crystal	symmetry	case	functional	remark	defect formation energy [eV]
TiTaNbIr	F-43m	neutral Nb-on-Ta antisite, 32-atom cell, from the pure elements	r²SCAN+SOC	-	0.12
ordered Cd0.75Zn0.25S0.25Se0.75	Pm	Zn_Cd⁰ (site 3 of 3), 32-atom cell, from the pure elements	hybrid DFT (HSE06)	-	-0.10
Pt3SnZrSe10	P3m1	Va_Pt⁰ (site 2 of 3), 45-atom cell, from the pure elements	optB88-vdW	doubtful: it includes the strain energy of another functional's geometry	3.09
Al3Co	Cmcm	B_i⁰, 24-atom cell, Al-rich	PET-MAD-S 1.6 (machine-learned potential)	-	2.10
ordered In0.75Ga0.25N	Cm	Va_N⁰ (site 3 of 8), 32-atom cell, from the pure elements	hybrid DFT (HSE06)	doubtful: it includes the strain energy of another functional's geometry	1.96
CdZnSeTe	I212121	neutral Te interstitial, 32-atom cell, from the pure elements	DFT (r2SCAN)	-	2.08
Ti6CO2	Pnnm	Va_C⁰, 36-atom cell, from the pure elements	hybrid DFT (HSE06)	doubtful: it includes the strain energy of another functional's geometry	1.96
AlCu2AgSc4	R-3m	Cu_Ag⁰, 32-atom cell, from the pure elements	PET-OMat-S (machine-learned potential)	-	-0.04
AlZn2Pt4La	R-3m	Va_Pt⁰ (4-fold site), 32-atom cell, from the pure elements	DFT (PBEsol)	-	1.09
Sc8Si3Te4Se	R-3m	neutral Te-on-Si antisite, 32-atom cell, from the pure elements	DFT (PBEsol)	-	-0.84
Cd8Se5Te3	Pm	neutral Te-on-Se antisite (site 2 of 5), 32-atom cell, from the pure elements	optB88-vdW	doubtful: it includes the strain energy of another functional's geometry	0.46
ordered In0.375Ga0.625Se0.75S0.25	P3m1	Ga_In⁰ (site 3 of 3), 48-atom cell, from the pure elements	optB88-vdW	doubtful: it includes the strain energy of another functional's geometry	-0.39